{"formula": "As4Ga6InP3", "sg": "R3m, No. 160", "case": "(0001) plane strained biaxially by +3%, remaining dimensions unchanged", "xc": "DFT-PBEsol", "energy relative to the unstrained cell [meV/atom]": 20.20, "mean in-plane stress, positive in tension [GPa]": 4.652}
{"formula": "Mn3NiPt4", "sg": "Cmmm, No. 65", "case": "+3.6% [100] uniaxial strain", "xc": "MACE-MPA-0 (machine-learned potential)", "energy relative to the unstrained cell [meV/atom]": 5.434, "uniaxial stress, positive in tension [GPa]": 3.311}
{"formula": "wurtzite InSb", "sg": "P63mc", "case": "+1.2% uniaxial strain along [0001]", "xc": "SCAN", "energy relative to the unstrained cell [meV/atom]": 1.241, "uniaxial stress, positive in tension [GPa]": 1.101}
{"formula": "GePtTi", "sg": "P4/nmm, No. 129", "case": "(001) plane strained biaxially by +2.25%, remaining dimensions unchanged", "xc": "PET-OMAD-S (machine-learned potential)", "energy relative to the unstrained cell [meV/atom]": 16.25, "mean in-plane stress, positive in tension [GPa]": 6.126}
{"formula": "BiSe3Sn", "sg": "R-3, No. 148", "case": "biaxial ε∥ = +0.8%, (0001) plane", "xc": "rev-vdW-DF2", "energy relative to the unstrained cell [meV/atom]": 0.805, "mean in-plane stress, positive in tension [GPa]": 0.565}
{"formula": "Ba3O9Y4", "sg": "R3, No. 146", "case": "biaxial ε∥ = +2%, (10-10) plane", "xc": "DFT-PBEsol", "energy relative to the unstrained cell [meV/atom]": 7.532, "mean in-plane stress, positive in tension [GPa]": 3.759}
{"formula": "C4HfSi4Sn", "sg": "Cm, No. 8", "case": "biaxial ε∥ = -1.5%, (001) plane", "xc": "PET-MAD-S 1.6 (machine-learned potential)", "energy relative to the unstrained cell [meV/atom]": 6.209, "mean in-plane stress, positive in tension [GPa]": -4.870}
{"formula": "Mn2B", "sg": "I4/mcm", "case": "-1.5% uniaxial strain along [100]", "xc": "PET-OMAD-S (machine-learned potential)", "energy relative to the unstrained cell [meV/atom]": 2.441, "uniaxial stress, positive in tension [GPa]": -6.220}
{"formula": "ordered GeSe0.5Te0.5", "case": "free-standing 2D crystal, +1.5% in-plane biaxial strain", "xc": "vdW-DF-cx", "energy relative to the unstrained cell [meV/atom]": 3.152, "mean in-plane stress, positive in tension [N/m]": 0.767}
{"formula": "ordered Mg0.25Cd0.75S0.5Se0.5", "sg": "R3m, No. 160", "case": "biaxial ε∥ = +1%, (0001) plane", "xc": "DFT-r2SCAN", "energy relative to the unstrained cell [meV/atom]": 1.502, "mean in-plane stress, positive in tension [GPa]": 1.318}
{"formula": "L12 TiPt3", "sg": "Pm-3m", "case": "-1% uniaxial strain along [110]", "xc": "MEAM (force field)", "energy relative to the unstrained cell [meV/atom]": 1.148, "uniaxial stress, positive in tension [GPa]": -2.441}
{"formula": "CdO (cadmium(II) oxide)", "sg": "Fm-3m, No. 225", "case": "-4.5% [001] uniaxial strain", "xc": "MACE-MPA-0 (machine-learned potential)", "energy relative to the unstrained cell [meV/atom]": 11.77, "uniaxial stress, positive in tension [GPa]": -6.463}
{"formula": "B4CoFe2Ni", "sg": "Amm2, No. 38", "case": "biaxial ε∥ = -1%, (010) plane", "xc": "PET-OMat-S (machine-learned potential)", "energy relative to the unstrained cell [meV/atom]": 2.413, "mean in-plane stress, positive in tension [GPa]": -4.948}
{"formula": "vacancy-ordered double perovskite cesium hexabromotellurate", "case": "+1.5% axial strain along [001] at fixed cross-section", "xc": "PET-MAD-S 1.6 (machine-learned potential)", "energy relative to the unstrained cell [meV/atom]": 0.407, "uniaxial stress, positive in tension [GPa]": 0.247}
{"formula": "Ca2MoSeO8", "sg": "I-4", "case": "+3.6% shear strain between [110] and [001]", "xc": "DFT-r2SCAN", "energy relative to the unstrained cell [meV/atom]": 2.075, "shear stress [GPa]": 1.432}
{"formula": "Al4CaIrSi2", "sg": "P4/mmm, No. 123", "case": "+1.2% shear, axes [100] and [001]", "xc": "PET-OMAD-S (machine-learned potential)", "energy relative to the unstrained cell [meV/atom]": 0.427, "shear stress [GPa]": 0.649}
{"formula": "ZrTiPd2Si4", "sg": "Pm", "case": "+1.5% biaxial strain in the (001) plane, other dimensions held", "xc": "PET-OMat-S (machine-learned potential)", "energy relative to the unstrained cell [meV/atom]": 6.905, "mean in-plane stress, positive in tension [GPa]": 4.492}
{"formula": "AuF6V", "sg": "R-3, No. 148", "case": "+3% [0001] uniaxial strain", "xc": "DFT-r2SCAN", "energy relative to the unstrained cell [meV/atom]": 0.297, "uniaxial stress, positive in tension [GPa]": 0.410}
{"formula": "tungstenite (tungsten disulphide)", "sg": "P63/mmc, No. 194", "case": "+3.6% shear, axes [11-20] and [1-100]", "xc": "PET-OMat-S+D3(BJ) (machine-learned potential)", "energy relative to the unstrained cell [meV/atom]": 6.698, "shear stress [GPa]": 3.372}
{"formula": "MoPd8", "sg": "I4/mmm", "case": "+1.5% biaxial strain in the (001) plane", "xc": "MEAM (force field)", "energy relative to the unstrained cell [meV/atom]": 2.916, "mean in-plane stress, positive in tension [GPa]": 2.036}
{"formula": "Ta3Sn", "sg": "Pm-3n", "case": "+1% biaxial strain in the (110) plane", "xc": "CHGNet 0.3.0 (machine-learned potential)", "energy relative to the unstrained cell [meV/atom]": 1.722, "mean in-plane stress, positive in tension [GPa]": 1.442}
{"formula": "K4WO5", "sg": "I4", "case": "-1% biaxial strain in the (110) plane", "xc": "PBEsol+D3(BJ)-ATM", "energy relative to the unstrained cell [meV/atom]": 0.946, "mean in-plane stress, positive in tension [GPa]": -0.908}
{"formula": "Sr2AlNbO6", "sg": "P4/mmm", "case": "-2% uniaxial strain along [001]", "xc": "DFT-r2SCAN", "energy relative to the unstrained cell [meV/atom]": 4.167, "uniaxial stress, positive in tension [GPa]": -5.516}
{"formula": "L12 TiCo3", "sg": "Pm-3m", "case": "-3% biaxial strain in the (110) plane", "xc": "MEAM (force field)", "energy relative to the unstrained cell [meV/atom]": 24.14, "mean in-plane stress, positive in tension [GPa]": -11.26}